Simulation summary

compound, case, theory, remark, arithmetic mean of the F-Al ICOHP over added F atoms bonded to 1 Al [eV], mean F-Al bond order (ICOBI) for added F bonded to 1 Al
"AlN(10-10), with one OH on each top Al and one H on each top N, after replacing 1.1 OH per nm² by F", 0.93 nm² cell, r2SCAN+rVV10, from a provisional projection; the starting surface has a lower form, -7.49, 0.59